Computed values

* gaseous La(SiH3)3, name: tris(silyl)lanthanum: ωB97X-D3(BJ) shortest La–Si bond length (central atom to ligand) 2.850 Å, longest La(center)–Si(ligand) distance 2.987 Å, smallest ∠(Si–La–Si) 117 deg, widest Si–La–Si angle 119 deg